With B3LYP, we obtain for Cd11Pd(CN2)12 (C2/m) a volume of 13.7 Å^3/atom.

Calculations on ZrSnTe4 (Cmc21) with rev-vdW-DF2 yield a volume of 31.6 Å^3/atom.

Calculations on NaCl-type CaSe with DFT-r2SCAN yield a volume of 26.1 Å^3/atom.

With r2SCAN+U, we obtain for Y16Mo15O44(AsO4) (P-1) a volume of 12.4 Å^3/atom.